First-principles data

Q: What does rev-vdW-DF2 give for the reaction CH3N(C)CH3* → CH3N(C)CH2* + H* on Rh(111) (remark: this method missed its lab check)?
A: The reaction barrier measured from the adsorbed reactant is 1.18 eV.

Task: estimate the RPBE//rev-vdW-DF2 result for the reaction NH2* → NH* + H* on Ru(0001) precovered with 5.9 NH per nm² (1.02 nm² cell) (remark: the layer rearranges into a lower form than its reference; counts from the reactant's rearranged layer).
Answer: reaction barrier measured from the adsorbed reactant 1.03 eV

Task: estimate the rev-vdW-DF2 result for CHCHCHCHCH* → CHCHCHCCH* + H* on the Si-terminated TaSi2(10-12) surface (remark: this method missed its lab check; the surface itself rearranges).
Answer: reaction barrier measured from the adsorbed reactant 0.81 eV

Task: estimate the optB88-vdW//rev-vdW-DF2 result for the reaction Mo(N(CH3)2)* → Mo(CH3NCH2)* + H* on Si-terminated tetragonal MoSi2(112) (remark: the same calculation in rev-vdW-DF2 missed its lab check; the barrier may be too low, as DFT didn't follow the whole path).
Answer: reaction barrier measured from the adsorbed reactant 0.64 eV

Q: What does rev-vdW-DF2 give for the reaction Mo(CO)4* → Mo(CO)3* + CO* on Mo(111) (remark: this method missed its lab check)?
A: The reaction barrier measured from the adsorbed reactant is 0.06 eV.

Task: estimate the rev-vdW-DF2 result for MoO2Cl2* dissociation to MoOCl2* and O* on the Mo/N termination of β-Mo2N(001) (remark: this method missed its lab check; it probably has a faster way to split).
Answer: reaction barrier measured from the adsorbed reactant 1.68 eV and apparent activation energy relative to the gas-phase reactant -3.76 eV

Task: estimate the optB88-vdW//rev-vdW-DF2 result for the reaction iPr-amd* → CH3CH(CH3)NC(CH2)NCH(CH3)CH3* + H* on Si-terminated CoSi2(111) (iPr-amd: N,N'-diisopropylacetamidinate) (remark: the same calculation in rev-vdW-DF2 missed its lab check).
Answer: reaction barrier measured from the adsorbed reactant 0.81 eV

Task: estimate the rev-vdW-DF2 result for CH3C* → CH3* + C* on the Si-terminated C49-TiSi2(021) surface (a < c < b) (remark: this method missed its lab check).
Answer: reaction barrier measured from the adsorbed reactant 1.42 eV

Task: estimate the rev-vdW-DF2 result for cyclo[CH2CH2CHCHCH]* → CpH* + H* on W(110) (remark: this method missed its lab check).
Answer: reaction barrier measured from the adsorbed reactant 0.15 eV

Task: estimate the r2SCAN+rVV10//rev-vdW-DF2 result for the reaction CH3C* → CH2C* + H* on Ir(211) (remark: the same calculation in rev-vdW-DF2 missed its lab check).
Answer: reaction barrier measured from the adsorbed reactant 0.50 eV